DFT results

* cubic Y2O3 in Ia-3, Al on Y's site next to Ca on Y's site, charge 0, spin 1/2, on the Y site with 6 O at a mean 2.28 Å and the Y site with 6 O at a mean 2.28 Å, about C1 symmetry, nucleus: Y with 6 O at 2.23 to 2.38 Å, 2.28 Å from the atom with the most spin: hybrid DFT (HSE06) (remark: a lower, rearranged state exists; the isotropic part lacks core polarization) principal ⁸⁹Y hyperfine value (smallest in size) 6.64 MHz, principal ⁸⁹Y hyperfine value (middle in size) 6.77 MHz, principal ⁸⁹Y hyperfine value (largest in size) 6.97 MHz
* ordered Hf0.5Zr0.5O2 in Pc, (Y_{Hf}–Mg_{Hf}) defect complex, polar orthorhombic phase, Hf and Zr in alternate (001) planes, charge 0, spin 1/2, about C1 symmetry, nucleus: Y with 7 O at 2.14 to 3.00 Å, part of the defect, 4.48 Å from the atom with the most spin: hybrid DFT (HSE06) (remark: a lower, rearranged state exists; the isotropic part lacks core polarization) principal ⁸⁹Y hyperfine value (smallest in size) 0.13 MHz, principal ⁸⁹Y hyperfine value (middle in size) -0.14 MHz, principal ⁸⁹Y hyperfine value (largest in size) 0.17 MHz